Calculated properties

Within transition-state theory on rev-vdW-DF2//r²SCAN+rVV10, the reaction CCTBA → C12H9Co2O6* + H* (by C-H scission; CCTBA = dicobalt hexacarbonyl tert-butylacetylene) on bare Ru(0001) (1.01 nm² cell, gas at 10 Pa) (remark: this method missed its lab check on sticking probabilities; the adsorbed molecule has a nearly broken bond) is found to have a log₁₀ of the net reaction rate per surface site (s⁻¹) at 150 °C, side reactions ignored of 4.1, a log₁₀ of the net reaction rate per surface site (s⁻¹) at 250 °C, side reactions ignored of 4.1, a log₁₀ of the net reaction rate per surface site (s⁻¹) at 350 °C, side reactions ignored of 4.0 and a log₁₀ of the net reaction rate per surface site (s⁻¹) at 450 °C, side reactions ignored of 4.0.

The reaction [C6H4N3]* + MoO2Cl2 → Cl* + [C6H4N3]MoO2Cl at a full inhibitor layer of benzotriazole (bound by benzotriazole + NH2* → C6H4N3* + NH3; 3.4 per nm²), less one molecule per cell, on amorphous Si3N4 with 4.3 NH2 and 4.3 NH per nm² (1.16 nm² cell, gas at 10 Pa) was studied in transition-state theory on rev-vdW-DF2//r²SCAN+rVV10 (remark: not checked against measurements; from a constrained structure, not a true saddle; its edge-sharing tetrahedra may be unusually reactive; one patch of a glass that a learned potential made; the slab has a lower form; with estimated vibrations), where its log₁₀ of the net reaction rate per surface site (s⁻¹) at 250 °C, side reactions ignored equals -2.6, its log₁₀ of the net reaction rate per surface site (s⁻¹) at 400 °C, side reactions ignored equals -2.1 and its log₁₀ of the net reaction rate per surface site (s⁻¹) at 550 °C, side reactions ignored equals -1.7.

Within transition-state theory on optB88-vdW//r²SCAN+rVV10, the reaction Mo(PhEt)(PhEt·H)* + H2 → MoH(PhEt)(PhEt·H)* + H* (with that H on an atom that held the fragment) on amorphous SiO2 with 4.1 OH per nm², carrying the product of O-H* + Mo(PhEt)2 → O-Mo(PhEt)(PhEt·H)* (cell footprint 1.45 nm², gas pressure set to 10 Pa) (remark: not checked against measurements; a by-product's leaving isn't counted; a lower path may exist; a product has no bond to the surface, and might desorb; a structure isn't fully relaxed; one patch of a glass that a learned potential made; other bonds change too; the precursor's own reaction is doubtful; the product can fall back, so it assumes a further step that takes 1 s; the saddle covers only part of the step; the slab has a lower form) is found to have a log₁₀ of the net reaction rate per surface site (s⁻¹) at 150 °C, side reactions ignored of -12.1, a log₁₀ of the net reaction rate per surface site (s⁻¹) at 250 °C, side reactions ignored of -11.8, a log₁₀ of the net reaction rate per surface site (s⁻¹) at 350 °C, side reactions ignored of -11.6 and a log₁₀ of the net reaction rate per surface site (s⁻¹) at 450 °C, side reactions ignored of -11.5.

The reaction Ru(EtCp)2 → C14H17Ru* + H* (by C-H scission, on the surface's metal atoms; Ru(EtCp)2 = bis(ethylcyclopentadienyl)ruthenium) at a full inhibitor layer of 1,3-dimethylimidazol-2-ylidene (bound by IMe → C5H7N2* + ½ H2; 3.4 per nm²) on bare (100) face of TiN (cell footprint 1.78 nm², gas pressure set to 10 Pa) was studied in transition-state theory on optB88-vdW//r²SCAN+rVV10 (remark: not checked against measurements; assumes that the H is carried off; its electronic state is in doubt; other bonds change too; with estimated vibrations), where its log₁₀ of the net reaction rate per surface site (s⁻¹) at 150 °C, side reactions ignored equals -13.3, its log₁₀ of the net reaction rate per surface site (s⁻¹) at 250 °C, side reactions ignored equals -11.0 and its log₁₀ of the net reaction rate per surface site (s⁻¹) at 350 °C, side reactions ignored equals -9.3.